formula; space group; system; method; remark; result
ordered Zr0.5Ti0.5S2; P-3m1; -; HSE03; -; "theoretical largest spacing between adjacent energy levels near the Fermi level 0.825 eV; theoretical energy gap between occupied and unoccupied states 0.825 eV"
β-NaS; P63/mmc; (11-20) surface, 4.5 Å film; DFT-PBE; -; CBM depth below vacuum 2.09 eV
CsTiICl2; P4/mmm; -; SevenNet-l3i5 (machine-learned potential); -; V/N 31.8 Å³/atom
manganese chromite; F-43m; neutral Cr monovacancy, periodic cell with 28 atoms; DFT-PBEsol; -; "mean outward relaxation of the nearest neighbours around the defect 0.214 Å; maximum change in position of a host atom 0.293 Å"
ordered Sn0.25Ge0.75; R3m; -; DFT-PBEsol; -; N(E) within ~0.4 eV of EF 0.085 states/eV per atom
A15 Nb3Au; -; Cu-on-Au substitution, 1 in every 8 substituted; DFT-PBE; -; energy of substitution 0.62 eV
hexagonal-diamond Ge; P63/mmc; (11-20) surface, 12.2 Å film, hydrogen-capped; DFT-PBE; -; CBM depth below vacuum 3.53 eV
YSc5N6 (010) surface; Cmmm; t_film = 20.4 Å; DFT-PBEsol; -; surface energy per unit area 1.48 J/m^2
YSiGeTaO8; I-4; -; vdW-DF-C09; doubtful: it includes the strain energy of another functional's geometry; ΔE_mix vs. I-4 YGe2TaO8 and I-4 YSi2TaO8 0.554 meV/atom
TiNiSi2; Pmn21; Hf-on-Ti substitution, 12.5% Hf-doped; DFT-PBE; -; "cell parameter a 3.814 Å; unit-cell parameter b 5.554 Å; lattice parameter c 5.012 Å; average nearest-neighbor distance at the 11-coordinate dopant site 2.794 Å; volume change per atom 1.252 %"
AlBAs2; -; (11-20) thin film, slab thickness ca. 9 Å, Miller indices {110} in the underlying cubic lattice, Sb substitution at the outermost As positions; DFT-HSE06; -; CBM depth below vacuum 4.13 eV
Ru3Ga (0001) surface; P63/mmc; t_film = 8.7 Å; BLYP; -; total magnetic moment per atom 0.08 μB per atom
LiTi2O4 (010) surface; Imm2; t_film = 10.0 Å; r2SCAN+D3(BJ); -; E_vac − EF 2.88 eV
Nb2SC; Imm2; -; DFT-PBE; -; "cell parameter a 3.065 Å; unit-cell parameter b 3.182 Å; lattice parameter c 11.11 Å; ρ 7.045 g/cm³; ⟨dNN⟩ 2.344 Å; separation of the closest pair of atoms 2.279 Å"
Sn2PtS4Se2; C2/m; nanosheet, 1-layer-thick film; optB88-vdW; -; IP 6.49 eV
PbSnSTe; R3m; -; DFT-PBE; -; "stiffness matrix element C33 39.61 GPa; stiffness matrix element C44 3.26 GPa; Voigt-Reuss-Hill Poisson ratio ν_VRH 0.377"